Relaxed structures from a DFT study of interstitial H near the interface of orthorhombic HfO2(100) on amorphous Al2O3

They can include metastable forms and reference structures, such as a clean host or a free molecule. Learned potentials proposed many of the starting structures, and made any amorphous part.

A periodic cell (Al108HHf100O362, charge +1), relaxed in HSE06:
571
Lattice="11.312 11.2991 0 -11.2096 11.2991 0 0 0 24.4026" pbc="T T T"
O -4.116 15.247 0.03
O 7.146 15.249 0.033
O -7.651 8.151 0.108
O 3.612 8.15 0.11
O -3.79 8.69 0.123
O 7.476 8.684 0.118
O -6.768 10.737 0.09
O 4.494 10.736 0.09
O -5.024 12.886 0.089
O 6.239 12.887 0.09
O 1.385 3.4 0.166
O -2.67 6.103 0.163
O 1.436 14.7 0.155
O -6.527 15.775 0.235
O 4.734 15.775 0.236
O -2.619 17.4 0.157
O 10.047 10.05 0.369
O -1.214 10.053 0.37
O -0.168 6.465 0.531
O -9.443 10.956 0.525
O 1.822 10.957 0.525
O -2.241 13.483 0.498
O 9.019 13.486 0.502
O -0.118 17.761 0.526
Hf -4.854 11.054 0.927
Hf 6.406 11.057 0.929
Hf 4.135 6.366 1.049
Hf 4.188 17.668 1.049
Hf -2.428 4.241 1.133
Hf -9.304 12.954 1.118
Hf 1.959 12.959 1.113
Hf -2.376 15.537 1.127
Hf -0.198 8.335 1.211
Hf -0.146 19.629 1.208
Hf 1.069 5.067 1.413
Hf 1.123 16.365 1.407
Hf -3.734 7.198 1.497
Hf -8.012 9.696 1.454
Hf 3.249 9.696 1.457
Hf -1.361 11.922 1.54
Hf 9.899 11.922 1.543
Hf -5.685 14.324 1.454
Hf 5.578 14.327 1.456
Hf -3.683 18.495 1.494
O -7.442 13.103 1.822
O 3.822 13.101 1.817
O -3.11 10.909 1.969
O 8.151 10.906 1.968
O -0.659 4.04 2.083
O 1.543 8.559 2.072
O -0.603 15.332 2.07
O 1.594 19.857 2.068
O -5.352 6.163 2.227
O 5.907 6.167 2.228
O -1.828 7.906 2.406
O -1.776 19.205 2.407
O 0.437 1.15 2.483
O 2.806 5.63 2.514
O -6.167 10.177 2.453
O 5.094 10.179 2.455
O 0.491 12.447 2.478
O -3.91 14.704 2.539
O 7.352 14.708 2.547
O 2.857 16.93 2.514
O -7.399 7.968 2.715
O 3.861 7.968 2.722
O -5.159 12.504 2.681
O 6.106 12.507 2.682
O 1.634 3.389 2.77
O -2.916 5.651 2.781
O -0.701 10.231 2.835
O 1.692 14.685 2.758
O -2.863 16.947 2.772
O -0.652 21.533 2.836
O 0.409 6.359 3.128
O -4.161 8.513 3.115
O 7.1 8.513 3.113
O -8.596 10.883 3.132
O 2.667 10.882 3.134
O 0.459 17.659 3.12
O -1.823 13.057 3.215
O 9.435 13.058 3.22
O -6.323 15.229 3.221
O 4.94 15.227 3.223
Hf -2.471 9.62 3.679
Hf 8.788 9.625 3.677
Hf -6.867 11.93 3.699
Hf 4.396 11.934 3.699
Hf -0.085 14.179 3.748
Hf -0.144 2.885 3.761
Hf -4.677 5.11 3.841
Hf 2.123 7.395 3.77
Hf -4.623 16.404 3.835
Hf 2.174 18.697 3.766
Hf 3.072 4.068 4.099
Hf -1.402 6.337 4.066
Hf -5.938 8.614 4.076
Hf 5.324 8.615 4.076
Hf 0.822 10.85 4.088
Hf -10.441 10.853 4.091
Hf -3.667 13.122 4.054
Hf 7.592 13.135 4.061
Hf 3.125 15.369 4.098
Hf -1.352 17.646 4.056
O -3.55 11.059 4.628
O 7.711 11.066 4.628
O -8.023 13.308 4.631
O 3.233 13.307 4.625
O 1.011 20.115 4.65
O -1.279 4.312 4.674
O -5.816 6.578 4.699
O 5.454 6.578 4.707
O 0.969 8.817 4.657
O -1.227 15.612 4.65
O 0.168 1.291 5.115
O 2.428 5.813 5.116
O -2.06 8.082 5.074
O -6.571 10.359 5.103
O 4.69 10.362 5.106
O 0.223 12.587 5.109
O 2.471 17.115 5.116
O -2.016 19.384 5.073
O -4.282 14.822 5.158
O 6.975 14.832 5.171
O -5.418 12.588 5.344
O 5.843 12.596 5.343
O -3.139 17.109 5.349
O 1.317 3.539 5.389
O -3.187 5.809 5.362
O -7.706 8.092 5.355
O 3.562 8.088 5.369
O -0.915 10.332 5.406
O 10.343 10.337 5.407
O 1.367 14.84 5.375
O -0.176 6.551 5.821
O -4.663 8.822 5.809
O 6.601 8.831 5.805
O 2.09 11.05 5.837
O -9.171 11.052 5.835
O -2.393 13.318 5.814
O 8.86 13.327 5.826
O -6.875 15.582 5.84
O 4.376 15.584 5.841
O -0.134 17.848 5.815
Hf -2.543 4.07 6.392
Hf 4.224 6.332 6.382
Hf -0.288 8.597 6.374
Hf -4.765 10.852 6.365
Hf 6.502 10.866 6.356
Hf -9.257 13.082 6.38
Hf 2 13.088 6.375
Hf -2.465 15.359 6.352
Hf 4.27 17.64 6.382
Hf -0.235 19.898 6.372
Hf 0.968 5.122 6.716
Hf -3.52 7.389 6.701
Hf -8.001 9.656 6.724
Hf 3.251 9.66 6.718
Hf -1.257 11.908 6.704
Hf 10.003 11.916 6.705
Hf -5.733 14.146 6.714
Hf 5.532 14.162 6.725
Hf 1.024 16.423 6.705
Hf -3.465 18.696 6.687
O -0.723 3.972 7.315
O -5.2 6.23 7.25
O 6.066 6.236 7.272
O 1.544 8.541 7.294
O -2.967 10.774 7.305
O 8.294 10.787 7.303
O -7.437 13.011 7.302
O 3.821 12.999 7.29
O -0.657 15.246 7.282
O 1.587 19.844 7.289
O 0.473 1.12 7.719
O 2.74 5.649 7.693
O -1.751 7.922 7.747
O 0.528 12.411 7.715
O -3.945 14.69 7.717
O 7.299 14.701 7.745
O 2.793 16.946 7.698
O -1.706 19.227 7.747
O -6.208 10.168 7.777
O 5.054 10.17 7.78
O -2.741 16.927 7.929
O 1.622 3.374 8.033
O -2.83 5.639 7.97
O -7.359 7.918 7.969
O 3.922 7.902 7.996
O -0.629 10.15 7.998
O -5.076 12.441 8.008
O 6.18 12.441 8.005
O 1.674 14.672 8.022
O -0.581 21.459 7.995
O 7.167 8.501 8.434
O 0.455 17.555 8.444
O 0.405 6.26 8.462
O -4.092 8.472 8.454
O 2.71 10.748 8.497
O -8.554 10.759 8.492
O -1.82 13.041 8.474
O 9.436 13.057 8.483
O -6.29 15.279 8.476
O 4.952 15.253 8.481
Hf -4.506 16.357 8.911
Hf -0.178 2.845 9.022
Hf -4.653 5.129 8.984
Hf 2.127 7.355 8.976
Hf -2.422 9.664 9.044
Hf 8.842 9.677 9.038
Hf -6.821 11.865 9.023
Hf 4.425 11.899 9.016
Hf -0.129 14.144 9.012
Hf 2.186 18.653 8.977
Hf 3.116 3.976 9.345
Hf -1.409 6.36 9.341
Hf 5.373 8.643 9.335
Hf -10.419 10.766 9.279
Hf 0.839 10.762 9.283
Hf 3.15 15.297 9.346
Hf -1.338 17.662 9.333
Hf -5.882 8.535 9.386
Hf -3.614 13.101 9.405
Hf 7.631 13.125 9.401
O -5.907 6.493 9.817
O 5.471 6.51 9.846
O 0.959 8.757 9.925
O -8.004 13.25 9.934
O 3.24 13.259 9.926
O 0.995 20.056 9.903
O -1.177 4.344 10.045
O -3.566 11.095 9.965
O 7.685 11.098 9.957
O -1.183 15.633 9.971
O 2.483 5.721 10.212
O 2.494 17.018 10.223
O 0.205 1.192 10.278
O 0.255 12.488 10.273
O -4.194 14.86 10.304
O 7.043 14.869 10.326
O -1.997 8.087 10.395
O -1.933 19.392 10.396
O -3.227 5.849 10.516
O -6.529 10.3 10.483
O 4.726 10.313 10.468
O -3.185 17.163 10.492
O -7.742 8.03 10.629
O 3.552 8.002 10.638
O -0.98 10.381 10.596
O 10.28 10.387 10.594
O 1.318 3.46 10.697
O -5.484 12.63 10.691
O 5.772 12.629 10.688
O 1.351 14.766 10.69
H 5.888 6.612 10.758
O -4.531 8.844 11.007
O 6.731 8.828 10.98
O -0.208 6.584 11.183
O -9.162 10.877 11.174
O 2.107 10.886 11.177
O -2.356 13.31 11.152
O 8.894 13.31 11.157
O -6.881 15.529 11.226
O 4.391 15.517 11.217
O -0.146 17.881 11.173
Hf -9.337 12.848 11.498
Hf 1.913 12.863 11.492
Hf -2.703 4.13 11.63
Hf -0.254 8.705 11.63
Hf -2.616 15.432 11.614
Hf 4.137 17.555 11.601
Hf -0.177 20.014 11.62
Hf 3.913 6.216 11.687
Hf -4.774 10.807 11.685
Hf 6.491 10.797 11.674
Hf 0.676 4.967 11.88
Hf -3.425 7.377 11.944
Hf 0.848 16.326 11.884
Hf -3.308 18.701 11.939
Hf -7.879 9.504 12.092
Hf 3.353 9.493 12.074
Hf 10.019 11.898 12.145
O 5.855 6.761 12.236
Hf -1.243 11.9 12.151
Hf -5.909 14.013 12.202
Hf 5.349 14.011 12.202
O -5.382 6.779 12.334
O -0.815 15.386 12.631
O -0.922 4.055 12.696
O 2.224 5.883 12.717
O -2.868 10.629 12.675
O 8.389 10.612 12.662
O -7.821 13.252 12.749
O 3.438 13.25 12.737
O 2.412 17.193 12.708
O 1.49 8.489 12.766
O 1.547 19.793 12.76
O 0.392 1.62 12.898
O 0.444 12.921 12.901
O 7.133 14.641 12.948
O -4.13 14.676 12.926
O -2.921 16.984 13.047
O -2.988 5.668 13.075
O -1.625 8.048 13.104
O 5.171 9.696 13.117
O -0.198 10.3 13.081
O -1.559 19.353 13.096
O -0.147 21.6 13.077
O -6.072 9.782 13.156
O -5.124 12.222 13.183
O 6.109 12.175 13.18
O 3.775 7.59 13.398
O -7.458 7.684 13.393
Al 5.589 7.764 13.82
O -3.908 8.215 13.813
O 7.351 8.207 13.78
O -1.868 1.889 13.918
O 1.326 3.842 13.884
Al -5.659 7.747 13.878
O -8.41 10.403 13.873
O 2.858 10.378 13.872
O -1.821 13.234 13.886
Al -0.29 14.251 13.922
O 1.407 15.155 13.866
Al -0.345 2.912 13.964
Al 2.154 18.43 14.019
Al 2.045 7.115 14.05
Al -2.632 9.472 14.055
Al 8.637 9.469 14.051
O -6.839 15.09 14.099
O 4.449 15.057 14.115
Al 2.855 2.881 14.167
Al 1.182 9.879 14.173
Al 2.919 14.175 14.16
Al 1.236 21.179 14.171
Al -3.325 14.008 14.327
Al 7.955 13.996 14.348
O 0.365 17.634 14.423
O 0.28 6.333 14.479
Al -3.609 5.699 14.728
O 5.9 6.056 14.725
Al -1.144 7.331 14.727
Al -3.556 17.016 14.698
Al -1.058 18.628 14.71
O -5.359 6.043 14.784
Al -4.851 11.633 14.811
Al 6.41 11.628 14.814
Al -7.074 9.915 14.985
Al 4.179 9.9 14.995
Al 4.447 5.158 15.171
O -3.524 10.515 15.234
O 7.732 10.501 15.226
Al 4.503 16.428 15.182
O 2.723 5.782 15.326
O 1.557 8.395 15.271
O 2.796 17.085 15.325
O 1.617 19.689 15.261
O -3.185 4.105 15.405
Al 0.943 4.918 15.397
O 5.228 8.475 15.438
O -1.279 9.027 15.373
O -3.144 15.421 15.379
Al 1.016 16.233 15.375
O -1.218 20.321 15.361
O -6.029 8.488 15.464
O -4.258 13.116 15.468
O 6.999 13.107 15.472
O -8.916 13.418 15.547
O 2.355 13.412 15.536
O -0.5 3.806 15.598
O -10.505 10.947 15.603
O 0.761 10.945 15.605
O -0.444 15.139 15.56
O -2.395 6.577 15.717
O -2.324 17.876 15.689
O -6.232 11.291 15.779
O 5.027 11.276 15.773
O -8.054 9.915 16.499
O 3.204 9.908 16.507
Al -9.59 12.207 16.503
Al 1.685 12.206 16.495
Al -0.303 9.936 16.561
Al -1.876 15.264 16.631
Al -0.252 21.233 16.557
Al -1.928 3.94 16.671
O 4.417 4.873 16.919
Al 2.185 8.61 16.931
Al -3.101 10.263 16.93
Al 8.156 10.256 16.923
O 4.463 16.154 16.933
Al 2.243 19.911 16.921
Al -5.185 8.111 16.975
Al 6.074 8.104 16.953
O 1.149 5.209 17.21
Al -3.925 13.285 17.162
Al 7.328 13.278 17.168
O 1.2 16.519 17.193
O -2.241 2.294 17.302
O -3.452 8.593 17.3
O 7.808 8.584 17.28
O -2.178 13.614 17.264
O -4.654 6.43 17.415
O 9.749 10.841 17.413
O -1.504 10.858 17.419
O -4.597 17.723 17.383
Al 2.899 5.641 17.459
Al -6.951 10.97 17.467
Al 4.314 10.963 17.468
Al 2.952 16.943 17.455
Al -2.75 6.855 17.645
Al -2.695 18.154 17.626
O 3.081 7.36 17.737
O -3.964 11.595 17.724
O 7.28 11.582 17.714
O 0.498 12.675 17.737
O 3.13 18.662 17.74
O 0.428 1.359 17.751
O 0.703 9.152 17.788
O -8.441 11.958 17.837
O 2.828 11.957 17.834
O 0.758 20.449 17.782
O -5.949 9.392 17.893
O 5.318 9.384 17.881
O -4.807 14.504 17.895
O 6.451 14.501 17.902
Al -5.308 16.14 17.888
Al 5.947 16.138 17.9
O -2.304 5.06 17.977
O -2.255 16.362 17.956
O -0.987 7.145 18.233
Al -1.164 12.483 18.213
O -0.935 18.444 18.221
Al 10.078 12.449 18.261
Al 0.2 5.848 18.573
Al 0.251 17.145 18.563
O -6.192 11.574 19.001
O 5.069 11.558 19.008
Al -9.59 12.403 19.154
Al 1.674 12.398 19.15
O 3.092 5.343 19.276
Al 0.031 8.325 19.282
O 3.136 16.641 19.275
Al 0.08 19.623 19.273
Al -4.352 11.411 19.44
Al 6.915 11.411 19.434
O 1.206 6.996 19.456
O 1.25 18.292 19.457
Al -6.29 9.221 19.583
Al 4.98 9.225 19.576
O 1.659 2.859 19.718
O -3.32 6.791 19.709
Al 3.044 7.238 19.731
O 1.708 14.152 19.716
O -5.395 16.239 19.65
O 5.859 16.235 19.661
O -3.27 18.089 19.699
Al 3.089 18.535 19.731
O -1.109 2.145 19.778
O -0.459 4.753 19.778
O -6.3 7.479 19.844
O 4.966 7.483 19.84
O -8.067 9.189 19.813
O 3.201 9.192 19.808
O -1.068 13.423 19.758
O -0.413 16.04 19.758
Al -2.266 5.14 19.948
O 8.824 11.507 19.922
Al -2.218 16.436 19.935
O -10.744 11.156 19.957
O 0.517 11.153 19.951
O -2.473 11.489 19.975
O -1.483 8.881 20.125
O -1.436 20.18 20.116
Al 3.035 3.885 20.221
Al 3.085 15.18 20.218
O -3.195 3.709 20.306
Al -4.996 6.452 20.326
Al 6.267 6.454 20.324
O -4.858 9.981 20.336
O 6.419 9.98 20.333
O -4.444 12.926 20.349
O 6.831 12.92 20.348
O -6.789 14.131 20.298
O 4.472 14.124 20.297
O -3.141 15.001 20.295
Al 0.083 3.223 20.407
Al -6.798 12.382 20.429
Al 4.459 12.376 20.43
Al 0.123 14.509 20.392
Al -4.978 14.676 20.438
Al 6.283 14.672 20.444
O -8.481 11.869 20.502
O 2.778 11.866 20.501
Al -1.058 10.565 20.642
Al 10.212 10.556 20.642
Al -2.658 13.282 20.617
Al 8.613 13.297 20.619
Al -9.222 10.221 20.727
Al 2.039 10.218 20.727
O 0.811 8.921 20.956
O 0.854 20.225 20.953
Al -2.402 7.681 21.13
Al -2.35 18.977 21.124
O -1.992 5.986 21.564
O -1.938 17.281 21.552
O 3.018 7.163 21.783
O 3.062 18.463 21.782
O 2.507 4.292 21.917
O -6.233 11.608 21.947
O 5.029 11.604 21.945
O 2.559 15.586 21.913
O -3.554 8.697 22.035
O 7.709 8.694 22.032
O 0.216 2.766 22.111
O -4.883 6.249 22.063
Al -4.962 10.268 22.085
Al 6.301 10.265 22.084
O 0.26 14.059 22.098
O -4.831 17.547 22.06
O -5.034 14.818 22.256
O 6.226 14.813 22.26
O 0.461 6.338 22.434
Al 0.27 8.092 22.392
O -8.503 10.078 22.404
O 2.761 10.077 22.403
O -1.01 10.551 22.393
O 10.241 10.553 22.391
O -2.519 13.366 22.387
O 8.746 13.365 22.39
O 0.513 17.63 22.431
Al 0.325 19.385 22.388
O -5.995 8.875 22.533
O 5.269 8.874 22.532
Al 2.122 5.894 22.63
Al 2.174 17.187 22.629
Al -7.693 8.533 22.785
Al 3.571 8.532 22.786
Al 1.788 2.985 22.902
O -1.436 7.977 22.893
Al 1.833 14.278 22.891
O -1.383 19.271 22.884
Al -4.708 7.767 23.099
Al 6.555 7.764 23.098
Al -7.58 11.448 23.098
Al 3.682 11.446 23.098
Al -1.244 5.998 23.284
Al -3.98 13.789 23.345
Al -1.194 17.293 23.276
Al -1.116 2.475 23.406
Al -2.45 9.565 23.386
Al 8.811 9.561 23.384
O 7.4 10.847 23.373
O -3.861 10.85 23.373
O -8.481 12.91 23.399
O 2.778 12.908 23.393
Al -1.067 13.772 23.4
Al 7.286 13.79 23.35
Al -5.185 16.271 23.384
Al 6.075 16.271 23.386
O -1.257 4.226 23.773
O 0.817 8.915 23.816
Al 0.263 10.655 23.787
O -1.208 15.522 23.765
O 0.867 20.212 23.811
Al 0.311 21.953 23.786
O -0.143 1.106 24.211
O -0.089 12.407 24.207
O -5.365 6.668 24.319
O 5.896 6.667 24.317
O 2.425 5.822 24.354
O 2.478 17.121 24.353
